Simulation summary

Q: What does transition-state theory on RPBE with r2SCAN+rVV10's prefactor give for a single Cl adatom on the Ag(110) surface (remark: the same calculation in r2SCAN+rVV10 missed its lab check on barriers; only a scale, as the barrier is under 3 kT)?
A: The rate per path of hopping in the easiest direction (400 °C) is 1.9e+10 s⁻¹.

Task: estimate the ωB97M-V//ωB97X-D3(BJ) result for the gas-phase ion-pair formation e⁻ + Ti(OMe)4(SMe2) → Ti(OMe)3(SMe2)⁺ + OCH3⁻ + e⁻ (remark: not checked against measurements).
Answer: thermochemical threshold energy at 0 K 7.40 eV

Task: estimate the r2SCAN result for an O atom (bonded to 1 In, 1 Ga and 1 Zn; 2.95 Å from the defect) at interstitial H (charge -1; as H on metal; nearest metals Zn at 1.6 Å, In at 1.9 Å, In at 2.8 Å, Ga at 3.1 Å and In at 3.4 Å) in non-crystalline In–Ga–Zn oxide with [In]:[Ga]:[Zn] = 3:2:1 (remark: such values missed their lab check; a learned potential made the glass; usually not the lowest form at this charge; includes a lasting rearrangement of the glass).
Answer: quadrupole coupling C_Q of ¹⁷O 5.58 MHz and field-gradient asymmetry η 0.47

Q: What does transition-state theory with Eckart tunneling on r2SCAN-D4//ωB97X-D3(BJ) give for the gas-phase protolysis Sn(CH3)Cl3 + HCl → SnCl4 + CH4 (remark: the same calculation in ωB97M-V missed its lab check on rates)?
A: The log10 of the rate constant in cm³ molecule⁻¹ s⁻¹ (100 °C, high-pressure limit) is -30.7, the log10 of the rate constant in cm³ molecule⁻¹ s⁻¹ (200 °C, high-pressure limit) is -27.1, the log10 of the rate constant in cm³ molecule⁻¹ s⁻¹ (300 °C, high-pressure limit) is -24.7 and the log10 of the rate constant in cm³ molecule⁻¹ s⁻¹ (400 °C, high-pressure limit) is -23.0.

Q: What does r2SCAN+rVV10 give for a 5-atom Re cluster on the bare GaN(10-10) surface (most favorable stacked or standing-up configuration)?
A: The shortest Re-Re distance within the cluster is 2.26 Å, the shortest distance to a surface N atom is 1.94 Å, the net Bader charge on the cluster is 1.01 e, the net Hirshfeld spin moment on the cluster is 0.9 μB and the adhesion energy against the free cluster frozen in this shape (positive if bound) is 10.80 eV.

Task: estimate the HSE06 + one-dimensional multiphonon theory result for a copper interstitial paired with a substitutional germanium atom in diamond cubic silicon (μ_tot(q = +1) = 0 μB, μ_tot(q = 0) = 1 μB) (remark: depends on the cell's size; from an extrapolated curve; other routes probably dominate; such values missed their lab check badly, and real capture can be far faster).
Answer: direct multiphonon capture cross-section at 300 K (electron capture at charge +1) 6.4e-15 cm², direct multiphonon capture cross-section at 150 K (electron capture at charge +1) 8.7e-15 cm², direct multiphonon capture cross-section at 450 K (electron capture at charge +1) 6.1e-15 cm², direct multiphonon capture coefficient at 300 K (electron capture at charge +1) 1.3e-07 cm³/s and activation energy of the capture cross-section near 300 K (electron capture at charge +1) -0.01 eV

Q: What does HSE06 give for calcium incorporated on the tin sublattice in cassiterite (tin dioxide) (charge -1, spin 1/2, about Cs symmetry, nucleus: O with 2 Sn at 2.12 to 2.14 Å and 1 Ca at 2.37 Å, with the most spin)?
A: The net p spin on the atom (in its PAW sphere) is 0.709 electrons.

Task: estimate the r2SCAN result for an O atom (bonded to 2 In and 2 Ga at 1.87 to 2.18 Å) in non-crystalline In–Ga–Zn oxide with [In]:[Ga]:[Zn] = 2:3:1 (quenched, defect-free, sample ID 4) (remark: such values missed their lab check; a learned potential made the glass).
Answer: quadrupole coupling C_Q of ¹⁷O 2.08 MHz and field-gradient asymmetry η 0.56

Task: estimate the r2SCAN result for an O atom (bonded to 2 Ga and 1 Zn; 2.41 Å from the defect) at interstitial H (charge +1; as a hydroxyl; nearest metals Ga at 2.3 Å, Ga at 2.5 Å, Ga at 2.5 Å, Ga at 2.7 Å and Zn at 2.8 Å) in amorphous gallium zinc oxide with an atomic Ga:Zn ratio of 2:1 (remark: such values missed their lab check; a learned potential made the glass; includes a lasting rearrangement of the glass).
Answer: quadrupole coupling C_Q of ¹⁷O 5.28 MHz and field-gradient asymmetry η 0.22

Task: estimate the r2SCAN-D4/SMD//B3LYP-D4 result for the oxidative attack of ClO⁻ on the Si–Si bond of the SiH2(OH)–SiH3 cluster model of Si in water (extra explicit H2O: 3, etchant: 1 mol/L, mechanism: one-step oxidation) (remark: this method missed its lab check; only the oxidant's O transfer was searched, and its Cl transfer may be much faster).
Answer: Gibbs energy barrier at 25 °C (largest rise from the reactants or any minimum reached first) 34.0 kJ/mol and log10 of the Eyring rate per bond in s⁻¹ (25 °C, 1 mol/L of etchant) 6.8

Task: estimate the binary-encounter-Bethe (BEB) theory on G0W0 levels//ωB97X-D3(BJ) result for gaseous Ag(O2CH) (name: (formato)silver) (remark: not checked against measurements).
Answer: electron-impact ionization rate coefficient (Maxwellian electrons, kT = 2 eV) 2.4e-16 m³/s, electron-impact ionization rate coefficient (Maxwellian electrons, kT = 3 eV) 2.1e-15 m³/s, electron-impact ionization rate coefficient (Maxwellian electrons, kT = 5 eV) 1.4e-14 m³/s and electron-impact ionization rate coefficient (Maxwellian electrons, kT = 10 eV) 7.3e-14 m³/s

Task: estimate the ωB97X-D3(BJ) result for the transition state of the gas-phase abstraction Ir(acac)(cod) + CH3 → Ir(CH3C(O)CHC(CH2)O)(cod) + CH4 (doublet path; acac: acetylacetonate, cod: 1,5-cyclooctadiene).
Answer: C-H distance (breaking bond) 1.29 Å, C-H Mayer bond order (breaking bond) 0.56, C-H distance (forming bond) 1.40 Å and C-H Mayer bond order (forming bond) 0.49

Q: What does HSE06 on r2SCAN+rVV10 geometries give for B1-phase GaN with Be occupying 4.17% and Zr occupying 4.17% of cation sites (zero stress, one Ga44Be2Zr2N48 special quasirandom structure (SQS)) (remark: the same calculation in r2SCAN+rVV10 missed its lab check)?
A: The energy relative to the wurtzite phase is 860.4 meV per formula unit.

Q: What does r2SCAN on HSE06 geometries give for cobalt incorporated on the titanium sublattice in antiferrodistortive strontium titanate (charge -2, spin 3/2, about Ci symmetry, nucleus: Ti with 6 O at 1.81 to 2.05 Å, 3.86 Å from the atom with the most spin, mean of 4 alike) (remark: some of the distortion may be the host's own)?
A: The net spin on the atom (in its Voronoi cell) is 0.006 electrons.

Task: estimate the harmonic transition-state theory on optB88-vdW//rev-vdW-DF2 result for the reaction HCOOH* → CHOH* + O* on Rh(111) precovered with 2.5 Me-amd per nm² (1.57 nm² cell, Me-amd: N,N'-dimethylacetamidinate) (remark: the same calculation in rev-vdW-DF2 missed its lab check on clean surfaces' barriers; the barrier may be too high, as the path starts above the reactants' lowest state).
Answer: log10 of the forward rate constant in s⁻¹ (200 °C) -0.4, log10 of the forward rate constant in s⁻¹ (300 °C) 1.6, log10 of the forward rate constant in s⁻¹ (400 °C) 3.0 and log10 of the backward rate constant in s⁻¹ (300 °C, per site at unit coverages) 5.3

Q: What does ωB97X-D3(BJ) give for the transition state of the gas-phase addition W((CH3)3CN)2(N(CH3)2)2 + SiH2Cl2 → W(SiH2ClNC(CH3)3)((CH3)3CN)(N(CH3)2)2Cl (on the S = 0 spin surface)?
A: The magnitude of the imaginary frequency is 69 cm-1 and the total Hirshfeld charge on the first reactant's atoms is 0.46 e.

Task: estimate the HSE06-D3(BJ)//r2SCAN+rVV10 result for the reaction O-H* + O-AlCl2* → (O)2AlCl* + HCl (later ligand exchange; following O-H* + AlCl3 → O-AlCl2* + HCl; the grafted Al is bonded to one O and one OH of the surface) on hydroxylated hexagonal La2O3(0001), with 10.0 OH per nm² (1.20 nm² cell) (remark: r2SCAN+rVV10 missed its lab check on barriers; the initial surface has a lower form; the products lie above the transition state; the saddle covers only part of the step).
Answer: activation barrier 0.25 eV

Q: What does r2SCAN+rVV10 give for the reaction O-SbCl2* + Sb(SiMe3)3 → O-SbCl(Sb(SiMe3)2)* + SiMe3Cl (ligand swap with a co-reactant; following O-H* + SbCl3 → O-SbCl2* + HCl; the grafted Sb is bonded to one O of the surface) on α-cristobalite SiO2(101) terminated by 4.9 non-geminal single silanol groups per nm² (in-plane supercell area 1.63 nm²) (remark: not checked against measurements)?
A: The adsorption energy before reaction (negative if bound) is -1.08 eV, the reaction energy (from the separated reactants to the separated products) is -1.01 eV, the reaction energy (from the separated reactants to the adsorbed products, before desorption) is -1.68 eV and the desorption energy of the gaseous product is 0.67 eV.

Q: What does CCSD(T)//ωB97X-D3(BJ) give for the gas-phase dissociative electron attachment e⁻ + SiCl3(NEt2) → SiCl3 + NEt2⁻ (remark: not checked against measurements)?
A: The thermochemical threshold energy at 0 K is 3.53 eV.

Task: estimate the RPBE result for a single Ta adatom on the Pd(111) surface (remark: the same calculation in r2SCAN+rVV10 missed its lab check on barriers; the program warned about an electronic state; the slab's magnetism may be an artefact).
Answer: hopping diffusion barrier in the easiest direction 0.096 eV

Q: What does B3LYP-D4/C-PCM give for the first intermediate in the aqueous cleavage of the Si-Si bond of SiH(SiH3)2-SiH3 (a cluster model of silicon) by F⁻ (1 further explicit water, etchant at 1 mol/L, associative path; at this point: adduct)?
A: The Si-Si distance (bond to the leaving group) is 2.342 Å, the Si-F distance (new bond) is 1.871 Å and the angle between the new bond and the bond to the leaving group is 93 degrees.

Task: estimate the r2SCAN on HSE06 geometries result for Sc on Hf's site in monoclinic HfO2 (P21/c) (charge +1, spin 1, about C1 symmetry, nucleus: O with 3 Hf at 2.05 to 2.20 Å, 4.03 Å from the atom with the most spin) (remark: a lower, rearranged state exists).
Answer: quadrupole coupling eQVzz/h of ¹⁷O -2.29 MHz and net spin on the atom (in its Voronoi cell) 0.120 electrons

Task: estimate the HSE06 on r2SCAN geometries result for an O atom (bonded to 3 Ga; 2.46 Å from the defect) at interstitial H (charge -1; as H on metal; nearest metals Ga at 1.6 Å, Ga at 1.9 Å, Ga at 2.9 Å, Ga at 3.0 Å and Ga at 3.4 Å) in amorphous Ga2O3 (remark: such values missed their lab check; a learned potential made the glass; usually not the lowest form at this charge; includes a lasting rearrangement of the glass).
Answer: quadrupole coupling C_Q of ¹⁷O 5.90 MHz

Q: What does PBEsol on HSE06 geometries give for a nitrogen vacancy defect paired with sulfur incorporated on the nitrogen sublattice in wurtzite aluminum nitride (#186) (charge -1, spin 1/2, about C1 symmetry, nucleus: S with 4 Al at 2.21 to 2.33 Å, part of the defect, 3.46 Å from the atom with the most spin) (remark: the isotropic part lacks core polarization)?
A: The isotropic ³³S hyperfine coupling a is 1.49 MHz and the axial ³³S hyperfine coupling b (A∥ = a + 2b) is 0.09 MHz.

Q: What does HSE06 give for iron incorporated on the indium sublattice in zincblende indium phosphide (charge -1, spin 2, about D2d symmetry, nucleus: In with 4 P at 2.54 to 2.57 Å, 4.12 Å from the atom with the most spin, mean of 4 alike) (remark: the isotropic part lacks core polarization)?
A: The principal ¹¹⁵In hyperfine value (smallest in size) is 23.0 MHz, the principal ¹¹⁵In hyperfine value (middle in size) is 23.2 MHz and the principal ¹¹⁵In hyperfine value (largest in size) is 26.9 MHz.

Q: What does r2SCAN ΔSCF on r2SCAN+rVV10 geometries give for a surface N atom (bonded to 5 Ti, and to W of the adsorbate; level with the adsorbate-free surface's top heavy atom) beside intact adsorbed WOCl4 on clean (100) surface of TiN (adsorbed at a surface density of 0.86 × 10¹⁴ per cm²) (remark: its lab check passed, but had no case like this)?
A: The core-level N 1s binding energy (from the Fermi level, calibrated to one measured line) is 397.73 eV, the core-level N 1s binding-energy shift (relative to the substrate's own line) is 0.51 eV, the initial-state part of the N 1s shift (relative to the substrate's own line) is 0.55 eV and the final-state (screening) part of the N 1s shift (relative to the substrate's own line) is -0.04 eV.

Q: What does rev-vdW-DF2 give for SiH3N(CH3)2(ads) → SiH2N(CH3)2(ads) + H(ads) on NbSi2(10-12) (Si termination, I precoverage 5.2 nm⁻²) (slab cell with a surface area of 1.53 nm²) (remark: this method missed its lab check on clean surfaces' barriers; an adsorbed state may be short-lived; the surface itself rearranges; the layer rearranges into a higher form than its reference, and a lower one may exist; no saddle, as the path falls straight to the products)?
A: The energy of the proposed path's top above the adsorbed reactant is 0.22 eV.

Task: estimate the rev-vdW-DF2 result for the band of the umbrella of CH3 bonded to Al (the higher in wavenumber of 2 such; one mode per cell) at the reacting site before the step AlMe2* → AlMe* + Me* (earlier: AlMe3 monomer dissociates at its bond to Me) on a-InGaZnO4, bare surface (1.2 nm² per periodic cell) (remark: such values missed their lab check in r2SCAN+rVV10; one small patch, and a learned potential made the glass).
Answer: harmonic wavenumber 1176 cm-1

Task: estimate the HSE06 on r2SCAN+rVV10 geometries result for ZrSSe on ZrSe2 with the S plane at the interface (S-Zr-Se upward), AbC BcA stacking (sites labeled bottom to top, uppercase for anions and lowercase for cations, strained to the same lattice parameter) (remark: not checked against measurements).
Answer: calculated band gap 1.00 eV

Q: What does PBE0-D3(BJ)//ωB97X-D3(BJ) give for the reactant complex of the gas-phase silylation Cu(dmap)2 + SiHCl3 → Cu(SiCl3)(dmap) + Hdmap (doublet; Hdmap: 1-dimethylamino-2-propanol, dmap: 1-dimethylamino-2-propoxide) (remark: not checked against measurements)?
A: The enthalpy at 298 K relative to the separated reactants is -25.6 kJ/mol.

Task: estimate the RPBE//rev-vdW-DF2 result for the reaction SiCl2N(C(CH3)(NCH3))(CH3)* → SiClN(C(CH3)(NCH3))(CH3)* + Cl* on Co/Si-terminated CoSi2(110).
Answer: activation barrier from the adsorbed reactant 0.16 eV

Task: estimate the r2SCAN result for an aluminum vacancy defect paired with a carbon interstitial in LiAl3 (#221) (in a hole beside the vacant site).
Answer: relaxation volume (216-site supercell) 0.1 Å³, distance from the defect atom to the nearest Al atom 2.02 Å, distance from the C defect atom to the center of the vacant site 2.26 Å and Bader charge of the C defect atom -3.43 e